First-principles data

[WC] L10 MnPd [P4/mmm] (remark: not the ground state): net moment = 2.20 μB/atom